| Compound | Method | Remark | Spacing [Å] |
|---|---|---|---|
| Ni(111) in contact with β-gallia-type Ga2O3(010) | r2SCAN+rVV10 | - | 1.79 |
| Ni(001) on Y2O3(110) (bixbyite structure) | r2SCAN+rVV10 | - | 1.92 |
| Pd(001) in contact with Sn-terminated SrSnO3(010) | r2SCAN+rVV10 | - | 2.05 |
| Ru(0001) in contact with rutile-type GeO2(100) | r2SCAN+rVV10 | - | 1.65 |
| Bi(0001) in contact with La2SiO5(100) | r2SCAN+rVV10 | - | 2.82 |
| Bi(0001) in contact with YVO4(100) | r2SCAN+rVV10 | - | 2.48 |
| RuAl(110) in contact with TaSi2(0001) | r2SCAN+rVV10 | - | 2.09 |
| Sn(100) in contact with α-silicon nitride-type Si3N4(10−10) | r2SCAN+rVV10 | - | 2.40 |
| Na(110) in contact with KTaO3(110) | r2SCAN+rVV10 | - | 1.18 |
| Cu3Au(111) in contact with Si2N2O(010) | r2SCAN+rVV10 | - | 1.88 |
| Ru(0001) in contact with BaO(110) | r2SCAN+rVV10 | - | 2.18 |
| Re(0001) in contact with ZnO(11−20) | r2SCAN+rVV10 | the interface didn't stay intact | 1.18 |